DFT results

Within HSE06, Ba2SrMg2As4 [C2/m, #12] (remark: doubtful: it includes the strain energy of another functional's geometry) is found to have an energy of mixing from Ba3Mg2As4 and Sr3Mg2As4 in the C2/m structure of -16.30 meV/atom.
BaSr2Mg2As4 [C2/m, #12] was studied in PBEsol+D3(BJ) (remark: doubtful: it includes the strain energy of another functional's geometry), where its energy of mixing from Ba3Mg2As4 and Sr3Mg2As4 in the C2/m structure equals 20.59 meV/atom.